First-principles data

- Al₅Cu₂Ce (space group No. 71): r²SCAN spectral reflectance R(λ) at 450 nm 61 %, spectral reflectance R(λ) at 550 nm 63 %, spectral reflectance R(λ) at 633 nm 60 %, spectral reflectance R(λ) at 650 nm 60 %
- Ta₄Ba₃O₁₂ (space group No. 229): r²SCAN spectral reflectance R(λ) at 450 nm 6 %, spectral reflectance R(λ) at 550 nm 2 %, spectral reflectance R(λ) at 633 nm 3 %, spectral reflectance R(λ) at 650 nm 10 %
- ZnIr₃ (space group No. 44): r²SCAN reflectance at the dip 61 %
- C15 Ir₂Yb: r²SCAN spectral reflectance R(λ) at 450 nm 71 %, spectral reflectance R(λ) at 550 nm 70 %, spectral reflectance R(λ) at 633 nm 71 %, spectral reflectance R(λ) at 650 nm 70 %